Relaxed structures from a DFT study of the reaction N-H* + N-InMe2* → (N)2InMe* + CH4 (later ligand exchange; following N-H* + InMe3 → N-InMe2* + CH4; the grafted In is bonded to one N and two NH2 of the surface) on β-Si3N4(0001) with 6.0 NH2 and 6.0 NH per nm²

They can include metastable forms, forms that only their symmetry keeps from distorting, and reference structures, such as a clean host or a free molecule. Many lattices were held, and may come from another functional. Learned potentials proposed many of the starting structures, and made any amorphous part.

A slab (2 C, 50 H, 1 In, 69 N and 45 Si atoms), relaxed in r2SCAN+rVV10 with the first 60 atoms held:
167
Lattice="13.1581 0 0 -6.5791 11.3953 0 0 0 25" pbc="T T F"
H 10.907 0.976 6
H 6.859 1.361 6
H 1.971 1.461 6
H 4.328 4.775 6
H 0.28 5.159 6
H 8.55 5.26 6
H -2.251 8.573 6
H 6.859 8.958 6
H 1.971 9.058 6
H 4.546 1.866 6.36
H -0.657 2.727 6.36
H 9.269 3.005 6.359
H -2.033 5.664 6.36
H 5.922 6.525 6.36
H 2.689 6.803 6.359
H 4.546 9.463 6.36
H -0.657 10.323 6.36
H -3.89 10.602 6.359
N 8.772 0 7.197
Si 10.487 0.212 7.197
Si 7.731 1.379 7.197
Si 1.52 2.207 7.197
N -0.203 2.392 7.197
N 4.609 2.426 7.197
N 8.752 2.779 7.197
N 2.193 3.798 7.197
Si 3.908 4.011 7.197
Si 1.152 5.177 7.197
Si 8.099 6.006 7.197
N -1.97 6.225 7.197
N 6.376 6.191 7.197
N 2.173 6.577 7.197
N -4.386 7.597 7.197
Si -2.672 7.809 7.197
Si 7.731 8.975 7.197
Si 1.52 9.804 7.197
N -0.203 9.989 7.197
N 4.609 10.023 7.197
N -4.406 10.375 7.197
N 4.386 0 8.649
N 10.985 1.02 8.649
N 1.97 1.372 8.649
N 6.783 1.406 8.649
Si 5.059 1.591 8.649
Si -1.152 2.42 8.649
Si 9.251 3.586 8.649
N -2.193 3.799 8.649
N 4.406 4.818 8.649
N 0.203 5.205 8.649
N 8.549 5.171 8.649
Si -1.52 5.389 8.649
Si 5.427 6.218 8.649
Si 2.672 7.384 8.649
N 4.386 7.597 8.649
N -2.173 8.617 8.649
N 1.97 8.969 8.649
N 6.782 9.003 8.649
Si 5.059 9.188 8.649
Si -1.152 10.017 8.649
Si -3.908 11.183 8.649
Si 10.5 0.194 10.101
Si 7.745 1.391 10.098
Si 1.504 2.211 10.097
N -0.218 2.397 10.091
N 4.618 2.414 10.089
N 8.757 2.798 10.094
N 2.192 3.8 10.13
Si 3.913 3.998 10.097
Si 1.158 5.191 10.101
Si 8.087 6.009 10.102
N -1.964 6.213 10.094
N 6.362 6.193 10.096
N 2.184 6.59 10.094
N -4.389 7.602 10.139
Si -2.667 7.798 10.102
Si 7.727 8.989 10.11
Si 1.51 9.805 10.096
N -0.215 9.98 10.092
N 4.62 10.002 10.111
N -4.402 10.388 10.091
N 2.196 11.393 10.128
N 10.981 1.012 11.541
N 1.957 1.376 11.546
N 6.801 1.418 11.55
Si 5.085 1.578 11.538
Si -1.169 2.408 11.549
N 4.413 4.798 11.549
Si -3.898 11.207 11.537
Si 9.244 3.606 11.558
N -2.194 3.803 11.645
N 0.216 5.233 11.557
N 8.529 5.183 11.561
Si -1.506 5.388 11.556
Si 5.413 6.21 11.552
Si 2.678 7.397 11.552
N -2.165 8.596 11.56
N 1.954 8.967 11.552
N 6.792 9.024 11.581
Si 5.058 9.212 11.622
Si -1.158 10 11.551
N -2.182 11.39 11.624
N 4.389 7.598 11.654
N -0.146 2.434 12.919
N 4.562 2.428 12.915
N 8.749 2.74 12.943
N -2.026 6.249 12.941
N 6.42 6.223 12.936
N 2.195 6.52 12.945
N -0.152 10.028 12.936
N -4.366 10.336 12.925
Si 10.502 0.213 13.014
Si 7.729 1.374 13.015
Si 1.543 2.211 13.006
Si 3.902 3.995 12.997
Si 1.15 5.16 13.014
Si 8.113 6.012 13.026
Si -2.683 7.823 13.023
Si 7.753 8.989 13.013
Si 1.547 9.834 12.987
N 4.557 10.04 13.009
N 8.779 0.011 13.177
N 2.197 3.799 13.167
N 8.764 7.605 13.196
H 4.147 1.8 13.604
H 9.539 2.635 13.59
H -0.481 3.119 13.598
H -2.453 5.613 13.616
H 2.982 6.416 13.59
H -3.597 10.271 13.594
H -0.475 10.742 13.594
H 5.985 6.734 13.699
N 10.902 1.238 14.348
N 6.721 1.286 14.419
N 2.122 1.391 14.412
N 4.363 4.844 14.408
N 0.15 5.095 14.419
N 8.666 5.184 14.432
H 1.707 7.951 14.354
N -2.24 8.736 14.421
N 1.999 8.926 14.435
H 1.884 0.419 14.541
H 11.882 1.463 14.455
H 6.047 2.029 14.549
H 8.412 4.212 14.541
H -0.54 5.824 14.542
H -1.263 8.977 14.523
N 6.853 9.158 14.525
H 5.347 4.974 14.592
H 6.794 10.146 14.76
In 4.339 9.1 14.954
H 10.516 0.927 15.228
H 7.234 1.106 15.274
H 2.071 1.914 15.275
H 3.865 4.608 15.254
H 0.631 4.883 15.283
H 8.613 5.696 15.302
H -2.637 8.406 15.291
H 7.334 8.688 15.287
H 1.571 9.342 15.259
H 5.558 6.659 15.779
C 4.75 7.299 16.129
H 3.865 6.684 16.303
H 3.051 11.11 16.478
C 3.958 10.509 16.621
H 4.78 11.194 16.85
H 5.056 7.736 17.086
H 3.794 9.891 17.511

A slab (2 C, 50 H, 1 In, 69 N and 45 Si atoms), relaxed in r2SCAN+rVV10 with the first 60 atoms held:
167
Lattice="13.1581 0 0 -6.5791 11.3953 0 0 0 25" pbc="T T F"
H 10.907 0.976 6
H 6.859 1.361 6
H 1.971 1.461 6
H 4.328 4.775 6
H 0.28 5.159 6
H 8.55 5.26 6
H -2.251 8.573 6
H 6.859 8.958 6
H 1.971 9.058 6
H 4.546 1.866 6.36
H -0.657 2.727 6.36
H 9.269 3.005 6.359
H -2.033 5.664 6.36
H 5.922 6.525 6.36
H 2.689 6.803 6.359
H 4.546 9.463 6.36
H -0.657 10.323 6.36
H -3.89 10.602 6.359
N 8.772 0 7.197
Si 10.487 0.212 7.197
Si 7.731 1.379 7.197
Si 1.52 2.207 7.197
N -0.203 2.392 7.197
N 4.609 2.426 7.197
N 8.752 2.779 7.197
N 2.193 3.798 7.197
Si 3.908 4.011 7.197
Si 1.152 5.177 7.197
Si 8.099 6.006 7.197
N -1.97 6.225 7.197
N 6.376 6.191 7.197
N 2.173 6.577 7.197
N -4.386 7.597 7.197
Si -2.672 7.809 7.197
Si 7.731 8.975 7.197
Si 1.52 9.804 7.197
N -0.203 9.989 7.197
N 4.609 10.023 7.197
N -4.406 10.375 7.197
N 4.386 0 8.649
N 10.985 1.02 8.649
N 1.97 1.372 8.649
N 6.783 1.406 8.649
Si 5.059 1.591 8.649
Si -1.152 2.42 8.649
Si 9.251 3.586 8.649
N -2.193 3.799 8.649
N 4.406 4.818 8.649
N 0.203 5.205 8.649
N 8.549 5.171 8.649
Si -1.52 5.389 8.649
Si 5.427 6.218 8.649
Si 2.672 7.384 8.649
N 4.386 7.597 8.649
N -2.173 8.617 8.649
N 1.97 8.969 8.649
N 6.782 9.003 8.649
Si 5.059 9.188 8.649
Si -1.152 10.017 8.649
Si -3.908 11.183 8.649
Si 10.5 0.194 10.101
Si 7.745 1.391 10.099
Si 1.504 2.211 10.097
N -0.218 2.397 10.09
N 4.618 2.414 10.089
N 8.756 2.798 10.094
N 2.192 3.8 10.13
Si 3.914 3.998 10.097
Si 1.158 5.19 10.101
Si 8.086 6.009 10.102
N -1.964 6.213 10.093
N 6.362 6.193 10.096
N 2.183 6.59 10.094
N -4.389 7.602 10.138
Si -2.667 7.799 10.102
Si 7.727 8.99 10.11
Si 1.51 9.805 10.096
N -0.215 9.981 10.092
N 4.619 10.002 10.111
N -4.402 10.388 10.091
N 2.195 11.393 10.128
N 10.983 1.011 11.541
N 1.957 1.376 11.547
Si 5.086 1.579 11.54
Si -1.169 2.408 11.548
N 4.414 4.797 11.55
Si -3.897 11.207 11.536
N 6.802 1.418 11.551
Si 9.243 3.606 11.558
N -2.194 3.804 11.643
N 0.216 5.234 11.556
N 8.528 5.183 11.561
Si -1.507 5.388 11.555
Si 5.413 6.21 11.552
Si 2.678 7.396 11.551
N -2.164 8.596 11.56
N 1.955 8.967 11.552
N 6.793 9.025 11.581
Si 5.058 9.211 11.622
Si -1.157 10 11.552
N -2.18 11.391 11.624
N 4.389 7.598 11.653
N -0.146 2.438 12.917
N 4.562 2.429 12.917
N 8.752 2.739 12.943
N -2.027 6.249 12.94
N 6.42 6.225 12.936
N 2.195 6.519 12.944
N -0.15 10.029 12.936
N -4.363 10.336 12.924
Si 10.505 0.212 13.015
Si 7.731 1.373 13.015
Si 1.542 2.211 13.006
Si 3.902 3.996 12.998
Si 1.15 5.159 13.014
Si 8.112 6.013 13.026
Si -2.684 7.823 13.022
Si 7.754 8.991 13.012
Si 1.549 9.834 12.987
N 4.556 10.038 13.01
N 8.782 0.01 13.179
N 2.197 3.799 13.167
N 8.763 7.605 13.197
H 4.147 1.801 13.606
H 9.541 2.635 13.59
H -0.481 3.124 13.595
H -2.456 5.612 13.614
H 2.983 6.413 13.588
H -3.594 10.271 13.592
H -0.473 10.743 13.594
H 5.987 6.745 13.695
N 10.912 1.235 14.35
H 1.709 7.946 14.346
N 6.723 1.286 14.42
N 2.113 1.389 14.413
H 11.892 1.465 14.445
N 4.36 4.85 14.409
N 0.147 5.096 14.417
N 8.667 5.184 14.431
N -2.239 8.735 14.421
N 2.002 8.921 14.434
H 1.881 0.415 14.536
H 6.049 2.029 14.549
H 8.411 4.212 14.542
H -0.544 5.824 14.537
H -1.262 8.976 14.522
N 6.855 9.163 14.523
H 5.342 4.987 14.593
H 6.787 10.153 14.751
In 4.334 9.098 14.958
H 10.535 0.922 15.233
H 7.234 1.106 15.275
H 2.05 1.91 15.278
H 3.864 4.608 15.255
H 0.627 4.887 15.283
H 8.617 5.696 15.301
H -2.637 8.406 15.29
H 7.341 8.703 15.287
H 1.57 9.332 15.258
H 5.605 6.679 15.77
C 4.794 7.309 16.134
H 3.923 6.682 16.329
H 3.03 11.118 16.456
C 3.923 10.504 16.621
H 4.75 11.175 16.875
H 5.112 7.755 17.083
H 3.728 9.883 17.502

A slab (2 C, 50 H, 1 In, 69 N and 45 Si atoms), relaxed in r2SCAN+rVV10 with the first 60 atoms held:
167
Lattice="13.1581 0 0 -6.5791 11.3953 0 0 0 25" pbc="T T F"
H 10.907 0.976 6
H 6.859 1.361 6
H 1.971 1.461 6
H 4.328 4.775 6
H 0.28 5.159 6
H 8.55 5.26 6
H -2.251 8.573 6
H 6.859 8.958 6
H 1.971 9.058 6
H 4.546 1.866 6.36
H -0.657 2.727 6.36
H 9.269 3.005 6.359
H -2.033 5.664 6.36
H 5.922 6.525 6.36
H 2.689 6.803 6.359
H 4.546 9.463 6.36
H -0.657 10.323 6.36
H -3.89 10.602 6.359
N 8.772 0 7.197
Si 10.487 0.212 7.197
Si 7.731 1.379 7.197
Si 1.52 2.207 7.197
N -0.203 2.392 7.197
N 4.609 2.426 7.197
N 8.752 2.779 7.197
N 2.193 3.798 7.197
Si 3.908 4.011 7.197
Si 1.152 5.177 7.197
Si 8.099 6.006 7.197
N -1.97 6.225 7.197
N 6.376 6.191 7.197
N 2.173 6.577 7.197
N -4.386 7.597 7.197
Si -2.672 7.809 7.197
Si 7.731 8.975 7.197
Si 1.52 9.804 7.197
N -0.203 9.989 7.197
N 4.609 10.023 7.197
N -4.406 10.375 7.197
N 4.386 0 8.649
N 10.985 1.02 8.649
N 1.97 1.372 8.649
N 6.783 1.406 8.649
Si 5.059 1.591 8.649
Si -1.152 2.42 8.649
Si 9.251 3.586 8.649
N -2.193 3.799 8.649
N 4.406 4.818 8.649
N 0.203 5.205 8.649
N 8.549 5.171 8.649
Si -1.52 5.389 8.649
Si 5.427 6.218 8.649
Si 2.672 7.384 8.649
N 4.386 7.597 8.649
N -2.173 8.617 8.649
N 1.97 8.969 8.649
N 6.782 9.003 8.649
Si 5.059 9.188 8.649
Si -1.152 10.017 8.649
Si -3.908 11.183 8.649
Si 10.49 0.198 10.1
Si 7.738 1.385 10.101
Si 1.507 2.209 10.104
N -0.219 2.395 10.099
N 4.614 2.41 10.092
N 8.759 2.789 10.092
N 2.191 3.801 10.138
Si 3.916 3.997 10.102
Si 1.161 5.194 10.1
Si 8.085 6.006 10.1
N -1.961 6.208 10.098
N 6.362 6.185 10.092
N 2.181 6.593 10.091
N -4.386 7.596 10.127
Si -2.665 7.796 10.099
Si 7.739 8.989 10.101
Si 1.505 9.802 10.112
N -0.22 9.988 10.093
N 4.621 10.012 10.093
N -4.402 10.393 10.095
N 2.193 11.393 10.127
Si 2.681 7.42 11.539
N 10.987 0.997 11.558
N 1.949 1.384 11.563
N 6.793 1.414 11.551
Si 5.074 1.579 11.55
Si -1.17 2.403 11.553
Si 9.239 3.594 11.555
N 4.415 4.792 11.555
N 0.219 5.231 11.569
N 8.534 5.172 11.553
Si -1.508 5.382 11.559
Si 5.415 6.201 11.552
N 4.398 7.6 11.626
N -2.165 8.592 11.551
N 1.946 8.974 11.568
N 6.799 9.021 11.555
Si 5.082 9.185 11.552
Si -1.162 10.003 11.555
Si -3.916 11.201 11.56
N -2.198 11.391 11.642
N 10.962 3.796 11.654
N -0.154 2.422 12.93
N 4.554 2.443 12.926
N 8.748 2.71 12.933
N 6.42 6.218 12.932
N 2.231 6.519 12.906
N -0.165 10.005 12.934
N 4.561 10.035 12.94
N -4.409 10.325 12.942
Si 10.462 0.208 13.013
Si 7.719 1.341 13.017
Si 1.539 2.21 13.033
Si 3.911 4.019 13.026
Si 1.199 5.182 12.996
Si 8.109 6.008 13.01
N -2.024 6.237 12.96
Si -2.686 7.831 13.015
Si 7.723 8.959 13.019
Si 1.527 9.76 13.081
N 2.193 3.801 13.209
N 8.772 7.592 13.171
N 2.187 11.378 13.175
H 4.175 1.809 13.628
H 9.497 2.685 13.624
H -2.559 5.614 13.575
H 2.979 6.52 13.598
H 6.08 6.895 13.616
H 4.118 9.392 13.602
H -3.643 10.265 13.616
H -0.514 10.665 13.63
H -0.631 2.833 13.724
H -0.637 5.863 14.25
N 10.936 1.096 14.433
N 6.717 1.286 14.42
N 2.068 1.382 14.443
N 4.375 4.9 14.415
N 8.686 5.17 14.411
N -2.267 8.756 14.404
N 6.721 8.871 14.422
H 8.359 4.222 14.544
N 0.294 5.492 14.487
N 2.016 8.944 14.496
H -1.288 8.965 14.547
H 1.805 0.419 14.589
H 11.926 1.093 14.647
H 6.073 2.046 14.588
H 5.346 5.127 14.568
H 6.026 9.594 14.552
H 0.184 4.709 15.124
H 2.31 9.654 15.166
H 10.411 0.819 15.254
H 7.172 0.98 15.269
H 2.134 1.912 15.3
H 3.866 4.754 15.273
H 8.623 5.704 15.269
H -2.681 8.421 15.264
H 7.205 8.657 15.284
In 1.249 7.335 15.688
H 3.873 6.715 16.373
H -1.354 7.098 16.655
C 2.91 6.498 16.837
C -0.518 7.751 16.925
H -0.853 8.789 16.861
H 2.821 5.418 16.993
H 2.885 6.964 17.827
H -0.25 7.544 17.965

A slab (2 C, 50 H, 1 In, 69 N and 45 Si atoms), relaxed in r2SCAN+rVV10 with the first 60 atoms held:
167
Lattice="13.1581 0 0 -6.5791 11.3953 0 0 0 25" pbc="T T F"
H 10.907 0.976 6
H 6.859 1.361 6
H 1.971 1.461 6
H 4.328 4.775 6
H 0.28 5.159 6
H 8.55 5.26 6
H -2.251 8.573 6
H 6.859 8.958 6
H 1.971 9.058 6
H 4.546 1.866 6.36
H -0.657 2.727 6.36
H 9.268 3.005 6.359
H -2.033 5.664 6.36
H 5.922 6.525 6.36
H 2.69 6.803 6.359
H 4.546 9.463 6.36
H -0.657 10.323 6.36
H -3.89 10.602 6.359
N 8.772 0 7.197
Si 10.487 0.212 7.197
Si 7.731 1.378 7.197
Si 1.52 2.207 7.197
N -0.203 2.392 7.197
N 4.609 2.426 7.197
N 8.752 2.779 7.197
N 2.193 3.798 7.197
Si 3.908 4.011 7.197
Si 1.152 5.177 7.197
Si 8.099 6.006 7.197
N -1.97 6.225 7.197
N 6.376 6.19 7.197
N 2.173 6.577 7.197
N -4.386 7.597 7.197
Si -2.672 7.809 7.197
Si 7.731 8.975 7.197
Si 1.52 9.804 7.197
N -0.203 9.989 7.197
N 4.609 10.023 7.197
N -4.406 10.375 7.197
N 4.386 0 8.649
N 10.985 1.02 8.649
N 1.97 1.372 8.649
N 6.782 1.406 8.649
Si 5.059 1.591 8.649
Si -1.152 2.42 8.649
Si 9.251 3.586 8.649
N -2.193 3.798 8.649
N 4.406 4.818 8.649
N 0.203 5.205 8.649
N 8.549 5.171 8.649
Si -1.52 5.39 8.649
Si 5.427 6.218 8.649
Si 2.672 7.384 8.649
N 4.386 7.597 8.649
N -2.173 8.617 8.649
N 1.97 8.969 8.649
N 6.782 9.003 8.649
Si 5.059 9.188 8.649
Si -1.152 10.017 8.649
Si -3.908 11.183 8.649
Si 10.491 0.194 10.099
Si 7.737 1.386 10.096
Si 1.505 2.208 10.097
N -0.219 2.39 10.089
N 4.615 2.411 10.094
N 8.751 2.792 10.092
N 2.195 3.798 10.13
Si 3.915 3.998 10.101
Si 1.162 5.189 10.097
Si 8.087 6.007 10.102
N -1.962 6.215 10.092
N 6.363 6.191 10.094
N 2.186 6.587 10.09
N -4.381 7.597 10.139
Si -2.658 7.806 10.111
Si 7.739 8.985 10.103
Si 1.497 9.802 10.102
N -0.227 9.992 10.111
N 4.625 10.01 10.095
N -4.396 10.386 10.096
N 2.19 11.394 10.128
N 1.948 1.376 11.549
Si -1.176 2.402 11.54
N 0.212 5.213 11.546
Si -1.505 5.368 11.537
Si 2.671 7.405 11.548
N 1.964 8.976 11.541
N 10.986 0.996 11.551
N 6.788 1.42 11.552
Si 5.066 1.58 11.552
Si 9.238 3.598 11.552
N 10.954 3.789 11.626
N 4.424 4.794 11.557
N 8.526 5.173 11.561
Si 5.42 6.207 11.556
N 4.391 7.595 11.644
N -2.16 8.598 11.581
N 6.804 9.016 11.562
Si 5.08 9.184 11.559
Si -1.131 10.007 11.622
Si -3.908 11.2 11.553
N -2.194 11.393 11.654
N -0.178 2.431 12.917
N 4.548 2.438 12.944
N 8.759 2.711 12.937
N -2.025 6.208 12.924
N 6.426 6.229 12.94
N 2.182 6.506 12.917
N 4.574 10.043 12.943
N -4.399 10.321 12.937
Si 10.481 0.215 13.015
Si 7.74 1.337 12.988
Si 1.509 2.221 12.997
Si 3.893 4.022 13.014
Si 1.143 5.157 13.005
Si 8.118 6.009 13.023
Si -2.67 7.782 13.012
Si 7.73 8.961 13.027
Si 1.509 9.788 13.015
N -0.165 10.027 13.009
N 2.191 3.796 13.166
N -4.374 7.601 13.198
N 2.196 11.381 13.179
H 4.064 1.808 13.589
H 9.538 2.634 13.594
H -0.514 3.106 13.604
H -2.466 5.575 13.593
H 2.943 6.452 13.595
H 6.089 6.918 13.615
H 4.09 9.411 13.591
H -3.735 10.438 13.697
N 10.909 1.132 14.419
N 2.021 1.399 14.408
N 6.723 1.399 14.434
H 6.028 2.143 14.352
N 4.338 4.922 14.418
N 0.146 5.068 14.412
N 8.686 5.168 14.421
H 1.903 7.962 14.45
N 2.193 8.925 14.35
N 6.733 8.893 14.431
H 11.89 1.345 14.547
H 8.405 4.202 14.522
H 5.314 5.156 14.539
H -0.58 5.756 14.543
N -2.068 8.474 14.523
H 6.019 9.601 14.541
H 1.646 0.48 14.593
H -1.177 8.035 14.746
In -0.879 10.684 14.954
H 2.114 9.41 15.233
H 10.498 0.78 15.275
H 7.296 1.558 15.26
H 2.062 1.95 15.253
H 3.917 4.608 15.282
H 0.625 4.846 15.274
H 8.593 5.677 15.291
H -2.707 8.282 15.289
H 7.202 8.683 15.301
H -3.607 10.814 15.776
C -2.652 11.199 16.132
H 3.826 0.874 16.321
H 1.517 10.78 16.47
C 0.533 10.318 16.621
H 0.692 9.263 16.866
H -2.423 10.704 17.083
H 0.089 10.791 17.504

A slab (2 C, 50 H, 1 In, 69 N and 45 Si atoms), relaxed in r2SCAN+rVV10 with the first 60 atoms held:
167
Lattice="13.1581 0 0 -6.5791 11.3953 0 0 0 25" pbc="T T F"
H 10.907 0.976 6
H 6.859 1.361 6
H 1.971 1.461 6
H 4.328 4.775 6
H 0.28 5.159 6
H 8.55 5.26 6
H -2.251 8.573 6
H 6.859 8.958 6
H 1.971 9.058 6
H 4.546 1.866 6.36
H -0.657 2.727 6.36
H 9.268 3.005 6.359
H -2.033 5.664 6.36
H 5.922 6.525 6.36
H 2.69 6.803 6.359
H 4.546 9.463 6.36
H -0.657 10.323 6.36
H -3.89 10.602 6.359
N 8.772 0 7.197
Si 10.487 0.212 7.197
Si 7.731 1.378 7.197
Si 1.52 2.207 7.197
N -0.203 2.392 7.197
N 4.609 2.426 7.197
N 8.752 2.779 7.197
N 2.193 3.798 7.197
Si 3.908 4.011 7.197
Si 1.152 5.177 7.197
Si 8.099 6.006 7.197
N -1.97 6.225 7.197
N 6.376 6.19 7.197
N 2.173 6.577 7.197
N -4.386 7.597 7.197
Si -2.672 7.809 7.197
Si 7.731 8.975 7.197
Si 1.52 9.804 7.197
N -0.203 9.989 7.197
N 4.609 10.023 7.197
N -4.406 10.375 7.197
N 4.386 0 8.649
N 10.985 1.02 8.649
N 1.97 1.372 8.649
N 6.782 1.406 8.649
Si 5.059 1.591 8.649
Si -1.152 2.42 8.649
Si 9.251 3.586 8.649
N -2.193 3.798 8.649
N 4.406 4.818 8.649
N 0.203 5.205 8.649
N 8.549 5.171 8.649
Si -1.52 5.39 8.649
Si 5.427 6.218 8.649
Si 2.672 7.384 8.649
N 4.386 7.597 8.649
N -2.173 8.617 8.649
N 1.97 8.969 8.649
N 6.782 9.003 8.649
Si 5.059 9.188 8.649
Si -1.152 10.017 8.649
Si -3.908 11.183 8.649
N 8.769 -0.001 10.13
Si 10.491 0.195 10.099
Si 7.736 1.386 10.097
Si 1.505 2.209 10.097
N -0.219 2.391 10.089
N 4.616 2.411 10.095
N 8.749 2.793 10.093
N 2.194 3.798 10.131
Si 3.916 3.998 10.102
Si 1.162 5.19 10.098
Si 8.087 6.008 10.102
N -1.963 6.214 10.092
N 6.363 6.19 10.094
N 2.186 6.586 10.09
N -4.381 7.598 10.14
Si -2.658 7.806 10.111
Si 7.739 8.985 10.103
Si 1.497 9.803 10.1
N -0.226 9.993 10.111
N 4.625 10.01 10.094
N -4.397 10.387 10.097
N 1.948 1.377 11.55
Si -1.177 2.404 11.539
N 0.212 5.214 11.547
Si -1.506 5.369 11.537
Si 2.671 7.405 11.547
N 1.966 8.976 11.538
N 10.986 0.997 11.55
N 6.788 1.418 11.554
Si 5.067 1.58 11.553
Si 9.236 3.598 11.553
N 10.953 3.791 11.626
N 4.423 4.793 11.558
N 8.526 5.174 11.561
Si 5.42 6.207 11.556
N 4.392 7.595 11.644
N -2.161 8.599 11.581
N 6.803 9.015 11.561
Si 5.08 9.184 11.558
Si -1.13 10.007 11.621
Si -3.909 11.201 11.554
N -2.195 11.392 11.657
N -0.179 2.435 12.915
N 4.551 2.438 12.947
N 8.755 2.712 12.938
N -2.027 6.21 12.925
N 6.424 6.225 12.942
N 2.182 6.508 12.917
N 4.577 10.044 12.943
N -4.403 10.323 12.938
Si 10.483 0.216 13.015
Si 7.74 1.335 12.99
Si 1.508 2.224 12.996
Si 3.895 4.022 13.015
Si 1.145 5.159 13.006
Si 8.115 6.009 13.023
Si -2.673 7.782 13.011
Si 7.727 8.961 13.027
Si 1.513 9.787 13.011
N -0.161 10.02 13.006
N 2.193 3.798 13.165
N -4.377 7.601 13.196
N 2.199 11.38 13.176
H 4.07 1.808 13.594
H 9.535 2.637 13.597
H -0.515 3.108 13.604
H -2.474 5.576 13.59
H 2.94 6.461 13.599
H 6.086 6.913 13.617
H 4.088 9.412 13.587
H -3.75 10.453 13.705
N 2.203 8.93 14.347
N 10.912 1.136 14.417
N 2.011 1.405 14.411
N 6.734 1.38 14.445
H 6.038 2.125 14.383
N 4.338 4.917 14.423
N 0.147 5.075 14.413
N 8.688 5.171 14.422
N 6.729 8.892 14.43
H 11.893 1.35 14.542
H 8.407 4.206 14.529
H 5.315 5.148 14.547
H -0.587 5.757 14.529
H 1.896 7.976 14.472
N -2.075 8.472 14.525
H 6.013 9.598 14.536
H 1.629 0.491 14.604
H -1.199 8.013 14.765
In -0.885 10.655 14.952
H 2.143 9.434 15.221
H 10.503 0.786 15.275
H 7.315 1.529 15.267
H 2.053 1.963 15.251
H 3.914 4.601 15.285
H 0.63 4.881 15.28
H 8.604 5.685 15.289
H -2.728 8.303 15.284
H 7.196 8.683 15.302
H -3.62 10.831 15.743
C -2.663 11.203 16.109
H 3.824 0.878 16.299
C 0.466 10.17 16.636
H 1.448 10.655 16.577
H 0.633 9.098 16.777
H -2.452 10.703 17.06
H -0.02 10.547 17.541
